crystal, system, theory, "kinetic energy of the leaving fragment in the normal direction, t = 152.8 fs [eV]", "kinetic energy of the leaving fragment in the normal direction, t = 203.8 fs [eV]", "kinetic energy of the leaving fragment in the normal direction, t = 268.3 fs [eV]"
"(-111) surface of monoclinic HfO2, hydroxylated with 2.3 terminal and 2.3 bridging OH groups per nm², after exchange of OH for Cl at 3.1 per nm²", "recoil ejection of HfCl2 from the surface, kick along the outward normal to the group HfCl2 as a whole with ligands that it shared with its neighbours, which has 5 Hf-O and 3 Cl-Hf bonds to the surface and whose Hf lies 1.83 Å below the highest atom, 1.31 nm² cell at 0 K, one trajectory after a recoil of 18.42 eV, the departing fragment being the kicked atoms with any ligands that hung on them, less any that have broken away", r²SCAN molecular dynamics, 1.82, 0.90, 0.79